Simulation summary

wurtzite GaN co-doped with Zn (16.7% of cation sites) and Ti (16.7% of cation sites) (no applied stress, one SQS realization with cell contents Ga32Zn8Ti8N48) was studied in PBEsol (remark: not checked against measurements), where its unit-cell edge length a equals 3.211 angstrom and its unit-cell dimension along the c axis equals 5.187 angstrom.

A C atom (in C2H5Zn; bonded to 3 H and C) of reacted ZnEt2 (split into C2H5Zn (on O) and C2H5 (on In)) on clean amorphous InGaZnO4 surface (surface coverage 0.86 nm⁻²) was studied in PBEsol ΔSCF on r²SCAN+rVV10 geometries (remark: its lab check passed, but had no case like this; one small patch, and a learned potential made the glass; other products may be lower), where its C 1s binding energy (referenced to the vacuum level of the adsorbate-free surface, calibrated to one measured line) equals 289.61 eV.

Interstitial oxygen diffusion in TiSi2 (Cmcm, orthorhombic) was studied in RPBE on rescaled r²SCAN geometries (remark: not checked against measurements; reaching this path from the most stable site may cost more), where its [001] migration barrier ΔE_mig without zero-point vibrational energy (ZPVE) equals 0.59 eV and its ZPE-corrected migration barrier in the [001] direction (ZPE from r2SCAN) equals 0.57 eV.

Within r2SCAN, an O atom (bonded to 2 In and 1 Zn; 3.19 Å from the defect) at interstitial H (charge +1; as a hydroxyl; nearest metals Zn at 2.5 Å, Zn at 2.6 Å, In at 2.8 Å, Zn at 2.9 Å and Zn at 3.0 Å) in amorphous In-Ga-Zn oxide (In:Ga:Zn = 2:1:2) (remark: such values missed their lab check; a learned potential made the glass) is found to have an oxygen-17 quadrupolar coupling C_Q of 5.93 MHz and a η (EFG) of 0.49.